Calculated properties

When the reaction SiF* → F* + Si* on Si-terminated tetragonal WSi2(112) precovered with 4.8 Cl per nm² (1.24 nm² cell) is calculated with harmonic transition-state theory on rev-vdW-DF2 (remark: this method missed its lab check on clean surfaces' barriers), the decadic logarithm of the forward rate coefficient in s⁻¹ at 200 °C is -2.3, the decadic logarithm of the forward rate coefficient in s⁻¹ at 300 °C is 0.3 and the decadic logarithm of the forward rate coefficient in s⁻¹ at 400 °C is 2.1.
When Ir(CH₂CHCH₂)₃(a) → Ir(CH₂CHCH₂)₂(a) + CH₂CHCH₂(a) on Ir(211) precovered with 7.7 × 10¹⁴ NH/cm² (lateral cell area: 1.82 nm²) is calculated with harmonic transition-state theory on RPBE//rev-vdW-DF2 (remark: may be too fast, as any rise to the separated fragments isn't counted; the reactant is unbound in this method, so this means little), the decadic logarithm of the forward rate coefficient in s⁻¹ at 200 °C is 5.9, the decadic logarithm of the forward rate coefficient in s⁻¹ at 300 °C is 7.1 and the decadic logarithm of the forward rate coefficient in s⁻¹ at 400 °C is 8.0.
When the reaction I2* → 2 I* on Al-terminated D023-ZrAl3(110) is calculated with harmonic transition-state theory on optB88-vdW//rev-vdW-DF2 (remark: the same calculation in rev-vdW-DF2 missed its lab check on barriers; no saddle was found on the path), the decadic logarithm of the forward rate coefficient in s⁻¹ at 200 °C is 13.0, the decadic logarithm of the forward rate coefficient in s⁻¹ at 300 °C is 13.1, the decadic logarithm of the forward rate coefficient in s⁻¹ at 400 °C is 13.1, the log10 of the reverse reaction rate per site in s⁻¹ at unit coverages and 300 °C is -8.1 and the log10 γ at 300 °C, γ = reaction probability per gas-surface collision is 0.0.
We ran harmonic transition-state theory on rev-vdW-DF2 on the reaction Rh(EtCp)(chd)* → Rh(chd)* + (EtCp)* on Rh(111) precovered with 7.6 O per nm² (1.57 nm² cell, chd: 1,3-cyclohexadiene) (remark: this method missed its lab check on clean surfaces' barriers; the layer rearranges into a lower form than its reference; includes a transfer of charge that depends on the cell, and is probably overstated; the layer has a lower arrangement that the search missed; counts from the reactant's rearranged layer; the top may be too high, as its layer is in a higher form than the reactant's; the search may have missed a lower arrangement of the layer; DFT didn't follow the whole path; may be too fast, as any rise to the separated fragments isn't counted) and found that its decadic logarithm of the forward rate coefficient in s⁻¹ at 200 °C is -2.0, its decadic logarithm of the forward rate coefficient in s⁻¹ at 300 °C is 0.4 and its decadic logarithm of the forward rate coefficient in s⁻¹ at 400 °C is 2.0.